Crystal  Space group  Functional  Remark  vL (polycrystal) [km s⁻¹]  vt (polycrystal) [km s⁻¹]  Debye temperature from elastic constants [K]
Pt2Ni  Cmcm, #63  PBEsol  -  4.631  2.298  321.4
Hf3Cr2In3  Immm, #71  PBEsol  not the ground state  4.013  2.102  263.6
Nb4GaTe8  F-43m, #216  MACE-MPA-0 (machine-learned potential)  -  3.647  1.970  216.5
Fe7Ni  I4/mmm  r2SCAN  -  6.115  3.256  478.0
ScMnNi4  F-43m, #216  SevenNet-0 (machine-learned potential)  -  5.560  2.570  366.8
Ag3SeH  Pm-3m  LDA  -  4.067  1.633  225.3
Au3Sb  Pm-3m  PET-OMat-S (machine-learned potential)  -  2.897  1.035  129.0
Fe2Pt7  Fmmm, #69  r2SCAN  -  4.413  2.158  294.1